Task: estimate the r²SCAN result for CaZrN$_{2}$ [R$\bar{3}$m, #166] (at 3 GPa).
Answer: volumetric change -1.646 %

Q: What does r²SCAN give for 8H-SiC (at 7.5 GPa)?
A: The volumetric change is -3.060 %.